Calculated properties

Task: estimate the PBEsol result for Al2BP3 (P3m1).
Answer: calculated largest energy gap near the Fermi level 0.834 eV and calculated energy separation between the highest filled and lowest empty states 0.834 eV

Task: estimate the r2SCAN result for W3S4Se2 (Cm).
Answer: calculated largest energy gap near the Fermi level 1.114 eV and calculated energy separation between the highest filled and lowest empty states 1.114 eV

Task: estimate the GFN1-xTB (tight binding) result for neutral interstitial Si (Si$_{\mathrm{i}}$) in ordered Ge$_{0.125}$Si$_{0.875}$ (Amm2, No. 38) (32 atoms per supercell).
Answer: calculated largest energy gap near the Fermi level 0.251 eV and calculated energy separation between the highest filled and lowest empty states 0.000 eV

Task: estimate the HSE06@PBE result for N at the O position (N$_{\mathrm{O}}$) (site 3 of 8) in ordered Sn$_{0.5}$Si$_{0.5}$O$_2$ (P2$_1$, No. 4) (1 in every 16 substituted) (remark: doubtful).
Answer: calculated largest energy gap near the Fermi level 2.819 eV and total magnetization of the cell 1 μ_B

Task: estimate the r2SCAN result for Sb substituting for Hf in HfGeO4 (C2/c) (1 in 4) (remark: doubtful: the moment doesn't fit the electron count, so bands are partly filled on this k-mesh).
Answer: calculated largest energy gap near the Fermi level 2.288 eV and calculated energy separation between the highest filled and lowest empty states 0.000 eV

Task: estimate the HSE06 result for rhombohedral LaOF (R$\bar{3}$m, No. 166).
Answer: calculated largest energy gap near the Fermi level 5.954 eV and calculated energy separation between the highest filled and lowest empty states 5.954 eV

Task: estimate the r2SCAN+D3(BJ)-ATM result for a neutral O vacancy (V$_{\mathrm{O}}$) (site 4 of 4) in ordered Ge$_{0.75}$Si$_{0.25}$O$_2$ (P2/m, No. 10) (48 atoms per supercell).
Answer: calculated largest energy gap near the Fermi level 2.809 eV and calculated energy separation between the highest filled and lowest empty states 2.809 eV

In the lab, undoped CdS (wurtzite, P63mc) shows a band gap of 2.42 eV (at Γ).
Q: What does r2SCANh give for P at the S position (P$_{\mathrm{S}}$) in greenockite (CdS) (1-in-18 doping, with +0.75% equibiaxial strain parallel to (0001))?
A: The calculated largest energy gap near the Fermi level is 1.295 eV, the calculated energy separation between the highest filled and lowest empty states is 0.504 eV, the total magnetization of the cell is 1 μ_B and the max. atomic spin moment m$_s$ is 0.227 μ_B.